Calculated properties

## Zr2PtPdSi2 (P-6m2)
mBEEF results
remark: doubtful: it relaxed to a cell whose proportions differ from the given one's by over 8%
formation energy: -0.96 eV/atom

## Ga2BP3 (Cmc21)
r2SCAN meta-GGA results
cell volume per atom: 16.9 Å³/atom

## Au2AgZn (Pm)
HSE06 hybrid DFT results
calculated band gap: 0.00 eV

## Sr2PtSe (P4/mmm)
TASK results
electron band mass: 0.26 m₀